Computed values

3C-SiC in F-43m, Mn on Si's site by HSE => shortest Mn–C separation, defect charge +1 1.91 Å, displacement of Mn from the lattice site in charge state +1 0.01 Å, shortest Mn–C separation, defect charge 0 1.96 Å, displacement of Mn from the lattice site in charge state 0 0.01 Å, shortest Mn–C separation, defect charge -1 2.00 Å, displacement of Mn from the lattice site in charge state -1 0.00 Å